When TaPd in P4/nmm (-1% uniaxial strain along [100]) is calculated with GGA-PBEsol, the density of states N(E) averaged over approximately EF ± 0.2 eV is 0.552 states/eV per atom, the ⟨vF⟩ is 4.467 10⁵ m/s, the strain-induced change in total energy is 0.618 meV atom⁻¹ and the uniaxial stress (tension positive) is -1.068 GPa.
When Sc₂InTe in P6₃/mmc is calculated with sX-LDA, the density of states N(E) averaged over approximately EF ± 0.2 eV is 0.522 states/eV per atom.
We ran r2SCAN50 on InSb₃S₂Te₄ in Pm (+2% biaxial strain in the (001) plane) and found that its computed Eg is 2.04 eV.
We ran r2SCAN+D3(BJ) on C₁₄H₆Mn₂O₆ in P1̄ (at 1.5 GPa) (remark: doubtful) and found that its hole effective mass mh* harmonically averaged over directions is 9.240 mₑ.
When ordered SnS₀.₅Se₁.₂₅Te₀.₂₅ in P3m1 is calculated with optPBE-vdW, the density of states N(E) averaged over approximately EF ± 0.4 eV is 0.195 states/eV per atom.
We ran r²SCAN on YSc2GaN4 in P1 (Cm order with 54% unlike pairs) and found that its volume is 11.9 Å3/atom.
When Hf2ZrCrN4 in Pmmm is calculated with GGA-PBEsol, the bulk modulus K is 265 GPa.
When SiZr₃SnO₁₀ in R3m is calculated with r²SCAN, the conduction-band effective mass is 1.30 mₑ.